In2AlAs2Sb (space group Imm2), -2% uniaxial strain along [001] by LDA → distance from As to its farthest first-shell neighbor 2.623 Å, mean lateral strain ε$_{lat}$ 0.713 %
GaAl2As2P (space group Cm), +1.2% uniaxial strain along [100] by PBE → distance from As to its farthest first-shell neighbor 2.504 Å, mean lateral strain ε$_{lat}$ -0.236 %
orthorhombic ordered NbAs$_{0.5}$P$_{0.5}$ (space group #44) by PBE → distance from As to its farthest first-shell neighbor 2.632 Å
In8P3As5 (space group Pm), +2% biaxial strain in the (001) plane by r2SCAN → distance from As to its farthest first-shell neighbor 2.678 Å, ε$_⊥$ (normal to the (001) plane) -1.138 %
orthorhombic Al$_3$As$_2$Sb (space group #44) by PBE → distance from As to its farthest first-shell neighbor 2.512 Å
monoclinic FeAsS (iron arsenide sulfide) (space group #14), (100) plane strained biaxially by -3% by LDA → distance from As to its farthest first-shell neighbor 2.364 Å, ε$_⊥$ (normal to the (100) plane) 1.184 %
HfZrAs2P2 (space group Pm), +2.4% uniaxial strain along [100] by PBE → distance from As to its farthest first-shell neighbor 2.994 Å, mean lateral strain ε$_{lat}$ -0.584 %
orthorhombic In$_7$NP$_3$As$_3$ (space group #44), (001) plane strained biaxially by +1.5% by PBEsol → distance from As to its farthest first-shell neighbor 2.617 Å, ε$_⊥$ (normal to the (001) plane) -1.838 %